DFT results

compound	system	method	remark	stable charge across the gap of amorphous In2O3 [e]
O vacancy with added N near the amorphous HfO$_{2}$/amorphous In$_{2}$O$_{3}$ interface	6.5 Å into the a-In$_{2}$O$_{3}$ from interface 1	HSE06	one site in one model; shallow levels aren't counted; includes a wider rearrangement of the stack	4